{"compound": "NiCu3Mg2", "space_group": "P-3m1", "system": "on the lattice of NiCu3Al2", "method": "rev-vdW-DF2", "DOS within ~0.2 eV of E_F [states/eV per atom]": 0.482}
{"compound": "S4 Sc1 Zn3", "space_group": "No. 65", "method": "N12", "E_f [eV/atom]": -0.74}
{"compound": "Be1 Mg3 Te4", "space_group": "No. 121", "method": "GW (G0W0 from r2SCAN)", "theoretical direct band gap [eV]": 3.622}
{"compound": "Ca1 La2 Li3", "space_group": "No. 123", "method": "LDA", "DOS within ~0.2 eV of E_F [states/eV per atom]": 1.394}
{"compound": "Mg1 N1 O1 Y1", "space_group": "No. 26", "method": "vdW-DF3-opt2", "average volume per atom [A^3/atom]": 14.4}
{"compound": "ordered InGaTe2.5Se0.5", "space_group": "No. 8", "method": "PBEsol+D3(BJ)", "electron effective mass m* [m₀]": 0.09}
{"compound": "Al1 Mg2 Zn1", "space_group": "No. 194", "method": "r²SCAN", "E_f [eV/atom]": 0.04}
{"compound": "As2 Be1 Cs4", "space_group": "No. 166", "method": "BEEF-vdW", "remark": "without LO-TO splitting", "top zone-centre optical mode [1/cm]": 733}
{"compound": "Bi2 Cs1 Mg4 Sb1", "space_group": "No. 123", "method": "PBEsol", "elastic Debye temperature θ_D [K]": 179.8}
{"compound": "Cs2 Li2 O4 Th1", "space_group": "No. 12", "method": "MACE-MPA-0 (machine-learned potential)", "E_f [eV/atom]": -2.39}
{"compound": "At3 Ca1 Cs1", "space_group": "No. 194", "method": "PET-MAD-S 1.6 (machine-learned potential)", "remark": "without LO-TO splitting", "top zone-centre optical mode [1/cm]": 221}
{"compound": "H4 Mg1 Na2", "space_group": "No. 139", "method": "r²SCAN", "E_f [eV/atom]": -0.29}
{"compound": "WO2F2 (tungsten dioxydifluoride)", "space_group": "No. 26", "method": "LDA", "average volume per atom [A^3/atom]": 18.4}
{"compound": "CuZn2Al", "space_group": "Pmmn", "method": "PET-OMAD-S (machine-learned potential)", "remark": "doubtful: it relaxed to a cell whose proportions differ from the given one's by over 8%", "E_f [eV/atom]": -0.07}
{"compound": "ordered Mg0.5Cd0.5SiAs2", "space_group": "No. 82", "method": "LDA", "electron effective mass m* [m₀]": 0.19}
{"compound": "As1 Ga5 N1 P3", "space_group": "No. 44", "method": "PET-OMAD-S (machine-learned potential)", "compression modulus [GPa]": 87}